When a Mg_{Zn} center in Cd3 S2 Se2 Zn1 (P3m1) (on 1 of 4 sublattice sites) is calculated with PET-OMat-S (machine-learned potential), the ΔE_sub is -1.4 eV.
When a Ta_{Sc} center in cubic Laves phase ScNi2 (on 1 of 8 sublattice sites) is calculated with PET-OMat-S (machine-learned potential), the ΔE_sub is 1.1 eV.
When an I_{S} center in Mg4 S1 Se1 Te2 (Amm2) (on 1 of 4 sublattice sites) is calculated with PET-OMat-S+D3(BJ) (machine-learned potential), the ΔE_sub is 1.4 eV.
When a P_{Si} center in 2H-SiC (on 1 of 18 sublattice sites) is calculated with SevenNet-l3i5 (machine-learned potential), the ΔE_sub is 0.9 eV.
When an In_{Ga} center (next to 3 As and 1 P) in Al1 As1 Ga1 P1 (P3m1) (on 1 of 8 sublattice sites) is calculated with DFT (PBEsol), the ΔE_sub is 0.6 eV.
We ran RPBE on Bi substituting for Te in rock-salt PbTe (Fm-3m) (1 in 16) (remark: doubtful) and found that its ΔE_sub is 1.5 eV.
When a Co_{Fe} center in Al9 Ba1 Fe2 (P6/mmm) (on 1 of 4 sublattice sites) is calculated with DFT (PBEsol), the ΔE_sub is -0.6 eV.
We ran PET-OMAD-S+D3(BJ) (machine-learned potential) on a Bi_{Se} center in Mo1 Se1 Te1 (P-3m1) (on 1 of 8 sublattice sites) and found that its ΔE_sub is 1.6 eV.
When an As_{Si} center (next to 5 Ge and 5 W) in Ge1 Si1 W1 (Cm) (on 1 of 12 sublattice sites) is calculated with optB88-vdW (remark: doubtful: it includes the strain energy of another functional's geometry), the ΔE_sub is 0.9 eV.
We ran SevenNet-l3i5 (machine-learned potential) on Mn substituting for Ti in rock-salt TiN (Fm-3m) (1 in 16) and found that its ΔE_sub is 3.3 eV.
We ran PET-OMat-S+D3(BJ) (machine-learned potential) on a Pb_{Al} center in Al3 As4 In1 (P-43m) (on 1 of 12 sublattice sites) and found that its ΔE_sub is 1.7 eV.
When a Pb_{Al} center in Al1 Ga1 In2 O6 (R3) (on 1 of 4 sublattice sites) is calculated with RPBE (remark: doubtful: it includes the strain energy of another functional's geometry), the ΔE_sub is 6.4 eV.
When a Si_{Al} center (site 2 of 4) in Al4 C5 Hf1 Zr1 (Cm) (on 1 of 12 sublattice sites) is calculated with RPBE (remark: doubtful: it includes the strain energy of another functional's geometry), the ΔE_sub is -0.9 eV.
We ran PET-MAD-S 1.6+D3(BJ) (machine-learned potential) on Ge substituting for In (next to 3 As and 1 P) in In2PAs (P3m1) (1 in 18) and found that its ΔE_sub is 0.7 eV.
We ran PBE+D3 on a Sn_{Ga} center in Ga1 In1 O4 Zn1 (R3m) (on 1 of 4 sublattice sites) (remark: doubtful: it includes the strain energy of another functional's geometry) and found that its ΔE_sub is 2.1 eV.
When Na substituting for Sr in BaSrTi2O6 (P4mm) (1 in 4) is calculated with MACE-MPA-0 (machine-learned potential), the ΔE_sub is 3.8 eV.
We ran PET-OMat-S (machine-learned potential) on a Ca_{Sr} center in tetragonal SrHfO3 (on 1 of 6 sublattice sites) and found that its ΔE_sub is 0.3 eV.
When an I_{Se} center in Pt2 S4 Se2 Ta1 (P-3m1) (on 1 of 8 sublattice sites) is calculated with PBE+D3(BJ), the ΔE_sub is 0.7 eV.
We ran PET-OMat-S+D3(BJ) (machine-learned potential) on a Pb_{In} center in As3 Ga4 In1 P2 (R3m) (on 1 of 4 sublattice sites) and found that its ΔE_sub is 1.1 eV.
We ran DFT (PBE) on Zn substituting for Al (site 2 of 2) in InGaAl2N4 (I-4) (1 in 8) and found that its ΔE_sub is 4.3 eV.
We ran DFT (PBEsol) on a Li_{Na} center in Ca1 H1 Na1 O4 Si1 (P21) (on 1 of 4 sublattice sites) and found that its ΔE_sub is -0.3 eV.
We ran DFT (PBEsol) on Pb substituting for In in YSc2In2N5 (R-3m) (1 in 6) (remark: doubtful: it includes the strain energy of another functional's geometry) and found that its ΔE_sub is 2.4 eV.
We ran PBEsol+D3(BJ) on a Sb_{Se} center (site 1 of 2) in Ga4 S1 Se2 Te1 (P3m1) (on 1 of 8 sublattice sites) (remark: doubtful: it includes the strain energy of another functional's geometry) and found that its ΔE_sub is 1.9 eV.
When a Br_{Se} center (next to 2 Sn and 1 Ti) in S6 Se2 Sn3 Ti1 (Cm) (on 1 of 4 sublattice sites) is calculated with DFT (PBE) (remark: doubtful: it includes the strain energy of another functional's geometry), the ΔE_sub is -0.9 eV.